First-principles data

crystal	symmetry	method	result
YCuO3	R-3c	PBEsol	average volume per atom 10.5 A^3/atom
niggliite (PtSn)	-	AM05	bulk elastic modulus 144 GPa